Simulation summary

Formula & System & Method & Remark & Result \\
\hline
(101)-oriented α-cristobalite SiO$_{2}$ with 4.9 single surface silanol groups per square nanometer & etch step (*O)3SiF + PF5(g) → (*O)2SiF2 + *OPF4 (PF5 breaking the Si-O back bond), 1.63 nm² surface cell & transition-state theory on rev-vdW-DF2//r2SCAN+rVV10 & r2SCAN+rVV10 missed its lab check on barriers & decadic logarithm of the barrier-crossing frequency per vacant site in s⁻¹ from the gas at 1 Torr and 25 °C -15.6; decadic logarithm of the barrier-crossing frequency per vacant site in s⁻¹ from the gas at 1 Torr and 250 °C -9.0; decadic logarithm of the barrier-crossing frequency per vacant site in s⁻¹ from the gas at 1 Torr and 600 °C -5.3; log10 of the rate constant in s⁻¹ for reaction from the adsorbed state at 25 °C -8.1; log10 of the rate constant in s⁻¹ for reaction from the adsorbed state at 250 °C -0.3; log10 of the rate constant in s⁻¹ for reaction from the adsorbed state at 600 °C 3.9 \\
H:Si(001)-2×1 & reaction SiH3CH3(g) + H* → SiH2CH3* + H2(g) (exchange with a surface group; the two bonds swap partners) at a surface Si atom, 2.36 nm² supercell & transition-state theory on r2SCAN+rVV10 & not checked against measurements & log10 of the number of barrier crossings per second per free site from the gas at 1 Torr and 400 °C -14.2; log10 of the number of barrier crossings per second per free site from the gas at 1 Torr and 600 °C -10.3; log10 of the number of barrier crossings per second per free site from the gas at 1 Torr and 800 °C -7.8; log10 of the number of barrier crossings per second per free site from the gas at 1 Torr and 1000 °C -6.1; log10 of the rate constant (s⁻¹) for reaction from the adsorbed state at 400 °C -5.2 \\